When O substituting for As adjacent to a Ga vacancy in cubic GaAs (charge -2, C3v symmetry, local vibrational mode: the only one, 2-fold degenerate) is calculated with DFT (r2SCAN) (remark: the cell may be too small), the change in harmonic vibrational frequency upon ¹⁸O labeling of the ¹⁶O atom of the defect is -21.1 cm-1. We ran DFT (r2SCAN) on Re on V's site in V2AlC (P63/mmc) and found that its μ(Re) is 0 Bohr magnetons, its Ω_rel is 1.6 Å³ and its shortest rhenium-carbon distance is 2.07 angstrom. When a C atom (bonded to 2 H, C and Zn, and to Hf of the surface) of intact adsorbed ZnEt2 on fluorinated monoclinic HfO2(001), with 7.6 bridging F per nm² (coverage 0.95 per nm²) is calculated with HSE06 ΔSCF on r2SCAN+rVV10 geometries (remark: its lab check passed, but had no case like this; one of several forms of this termination; the surface is metastable, as it has a lower form), the EB(C 1s) (adsorbate-free surface E_vac = 0, calibrated to one experimental line) is 289.35 eV. We ran LAK on r2SCAN geometries on an O atom (bonded to 3 In; 3.73 Å from the defect) at interstitial H (charge -1; as H on metal; nearest metals In at 1.8 Å, In at 1.9 Å, Ga at 2.8 Å, In at 3.1 Å and In at 3.4 Å) in amorphous In-Ga oxide (In:Ga = 3:1) (remark: such values missed their lab check; a learned potential made the glass; usually not the lowest form at this charge) and found that its ¹⁷O NMR quadrupolar coupling parameter C_Q is 4.81 MHz. We ran r2SCAN+rVV10 on antipolar orthorhombic Pbca HfO2 with a scandium cation fraction of 6.25% and a compensating oxygen-vacancy concentration of 1.56% of O sites (clamped to the polar phase's (001) plane at 0% biaxial strain, in its own lowest orientation, one quasi-random Hf30Sc2O63 cell) and found that its volume per cation site is 33.09 Å³ and its average in-plane stress (positive = tensile, negative = compressive) is 1.7 GPa. When Ca substituting for La in A-type La2O3 is calculated with r2SCAN with HSE06 band edges (remark: r2SCAN misplaces the host's 4f levels; the host's gap may be too narrow; the carriers probably lie mostly on the host's atoms; this method missed its lab check), the (+1/-1) level relative to the valence band maximum is 1.01 eV and the (+1/-1) level's depth below the conduction band minimum is 4.27 eV. We ran DFT (r2SCAN) on Sc on Hf's site next to a vacancy of O in HfZrO4 (Pc) (on the O site with 2 Hf + 1 Zr neighbours at a mean 2.11 Å, net spin 0 μB at charge +1 and 1 μB at charge 0) (remark: such values missed their lab check) and found that its structural relaxation energy of the q = +1 state from the atomic positions of the q = 0 state is 1.06 eV, its Huang–Rhys factor in charge state +1, starting from the geometry of charge state 0 is 30, its 1D effective phonon energy ħΩ, charge +1, +1/0 CCD is 29 meV, its structural relaxation energy of the q = 0 state from the atomic positions of the q = +1 state is 0.98 eV, its Huang–Rhys factor in charge state 0, starting from the geometry of charge state +1 is 28 and its 1D effective phonon energy ħΩ, charge 0, +1/0 CCD is 29 meV. When the reaction Rh(acac)(CO)2* → Rh(CH3C(O)CHC(CH2)O)(CO)2* + H* on Rh(211) precovered with 1.7 acac per nm² (1.78 nm² cell, acac: acetylacetonate) is calculated with harmonic transition-state theory on RPBE//rev-vdW-DF2 (remark: may be too fast, as any rise to the separated fragments isn't counted), the log10 of the forward rate constant in s⁻¹ at 200 °C is -10.6, the log10 of the forward rate constant in s⁻¹ at 300 °C is -6.7 and the log10 of the forward rate constant in s⁻¹ at 400 °C is -3.9. When Ga substituting for Al adjacent to N substituting for O in alpha-Al2O3 (R-3c, #167) (charge +3) is calculated with DFT (r2SCAN), the average net Bader charge of 2 aluminum atoms at a distance of 2.1 Å from the defect centre is 2.51 e, the net Bader charge of one oxygen atom located 2.1 Å from the centre of the defect is -1.58 e, the net Bader charge of one oxygen atom located 2.2 Å from the centre of the defect is -1.08 e, the q_Bader(O) for one atom 2.3 Å from the defect center (lower of 2 distinct values at this distance) is -1.61 e, the Bader charge of one O atom 2.3 Å from the defect center (higher value of the 2 types at that distance) is -1.54 e and the net Bader charge of one aluminum atom located 2.5 Å from the centre of the defect is 2.50 e. When the band of the Si-N stretch of NH bonded to Ga and Si (mixed with the skeletal bend at Si bonded to three C and N; one mode per cell) at the reacting site after the step N-H* + SiMe3(NMe2) → N-SiMe3* + HNMe2 on GaN(10-10), with one NH2 on each top Ga and one H on each top N (1.0 nm² cell) is calculated with r2SCAN+rVV10 (remark: the product may have lower forms), the average bond length for the stretching mode is 1.735 angstrom, the Cartesian harmonic force constant k coupling the two atoms along their bond is 18.9 eV/Å² and the weight of the assigned motion in the band is 53 %. We ran r2SCAN molecular dynamics on one impact of a neutral 5 eV H atom on (100)-oriented silicon with 13.5 × 10¹⁴ fluorine atoms/cm² added to its bare p(2×2) asymmetric-dimer surface (incident along the normal, aimed at a point 0.1 Å from the highest Si atom, on a line that passes 1.30 Å from F 0.8 Å above the top and 1.50 Å from F 0.6 Å above the top, slab at 0 K, depths below the host's highest atom, negative above it) (remark: one trajectory, not a mean) and found that its ΔE_pot at 12.7 fs is -0.14 eV, its ΔE_pot at 14.8 fs is 0.08 eV, its ΔE_pot at 16.9 fs is 0.24 eV, its ΔE_pot at 19.1 fs is 0.30 eV, its ΔE_pot at 21.2 fs is 0.29 eV and its ΔE_pot at 23.4 fs is 0.25 eV. When the reactant complex of the gas-phase protolysis Pt(CH3)CpCl2 + HCl → PtCpCl3 + CH4 (singlet) is calculated with ωB97X-D3(BJ), the r(Pt–C) of the scissile bond is 2.06 angstrom, the MBO of the Pt–C bond that breaks in the reaction is 0.91, the r(H–Cl) of the scissile bond is 1.31 angstrom, the MBO of the H–Cl bond that breaks in the reaction is 0.89, the Pt–Cl distance (bond formed in the reaction) is 4.08 angstrom and the Mayer bond order of the Pt–Cl bond formed in the reaction is 0.04. We ran r2SCAN+rVV10//rev-vdW-DF2 on the splitting of surface-bound (CH3)2NNH2 into surface-bound CH3N(CH2)NH2 and H on the iridium (111) surface already carrying 1.9 ethylcyclopentadienyl ligands per square nanometer (1.61 nm² cell) (remark: the same calculation in rev-vdW-DF2 missed its lab check on clean surfaces' barriers; the clean surface's cell may differ in width) and found that its ΔΔE_TS (covered − clean, each vs. gas phase) is 0.67 eV. We ran r2SCAN ΔSCF on r2SCAN+rVV10 geometries on a Zr atom (bonded to 4 N, and to Si of the surface) of intact adsorbed Zr(NMe2)4 on bare C54-TiSi2(001) (coverage 0.64 per nm²) (remark: its lab check passed, but had no case like this; the thin slab distorts; the surface is metastable, as it has a lower form; its calibration, in a metal, may not carry over; a bond of the surface opens; less sure for a transition metal in a compound) and found that its Zr 3d5/2 core-level binding energy relative to EF (calibrated against one experimental peak) is 180.53 eV. When gaseous NHiPr (name: isopropylaminyl radical) is calculated with binary-encounter-Bethe (BEB) theory on G0W0 levels//ωB97X-D3(BJ) (remark: not checked against measurements), the kiz (Maxwellian, Te = 2 eV) is 1.6e-16 m³/s, the kiz (Maxwellian, Te = 3 eV) is 1.6e-15 m³/s, the kiz (Maxwellian, Te = 5 eV) is 1.2e-14 m³/s and the kiz (Maxwellian, Te = 10 eV) is 7e-14 m³/s. When the product complex for the gas-phase ligand-exchange reaction TaH2(CH3)Cl2 + SiH4 → TaH3Cl2 + SiH3CH3 (singlet) is calculated with ωB97X-D3(BJ), the Si–C distance (bond formed in the reaction) is 1.85 angstrom and the Mayer bond order of the Si–C bond formed in the reaction is 1.15.